DFT results

- Mo3ZrS4Se2Te2 (P1, #1): r²SCAN+D3(BJ) (remark: doubtful: the cell and its end members may not have kept one structure) mixing enthalpy with respect to Cm Mo2S2SeTe and Cm Zr2S2SeTe 68.05 meV/atom